compound	space group	theory	density [g/cm³]	energy above competing phases [meV/atom]	cohesive energy [eV/atom]
PSe3Y	P21/c	r2SCAN+rVV10	4.77	101	4.25
N5ScW2	C2/c	r2SCAN meta-GGA	8.01	60	6.33